DFT results

With r2SCAN+rVV10, we obtain for the etch step (*CH2)SiF3 + HF(g) + H2O(g) → *CH3 + H2O(g) + SiF4(g) (HF breaking the last Si-C back bond, with H2O as the proton's relay) on single-silanol-terminated (101) surface of α-cristobalite SiO2 with a hydroxyl density of 4.9 nm⁻² (1.63 nm² cell) a Si-F distance at the transition state (a bond that the reaction forms) of 1.69 Å, a O-H distance at the transition state (a bond that the reaction forms) of 0.97 Å, a C-H distance at the transition state (a bond that the reaction forms) of 1.27 Å, a scissile F–H bond length in the transition structure of 2.79 Å, a scissile O–H bond length in the transition structure of 1.38 Å and a scissile Si–C bond length in the transition structure of 2.00 Å.
Calculations on the etch step (*Si)(*SiH)2Si• + CH3F(g) → (*Si)(*SiH)2SiF + CH3(g) (the dangling bond taking F from CH3F) on H-Si(110) surface with each top Si atom singly terminated (1.25 nm² cell) with r2SCAN+rVV10 yield a Si-F distance at the transition state (a bond that the reaction forms) of 2.03 Å, a scissile F–C bond length in the transition structure of 1.67 Å and a lower bound on the imaginary frequency of the transition state of 719 cm-1.